1. ScAlN2 (space group P4/mmm), (110) surface, 8.7 Å film: DFT (LDA) (remark: doubtful: it includes the strain energy of another functional's geometry) surface energy 1.46 J/m2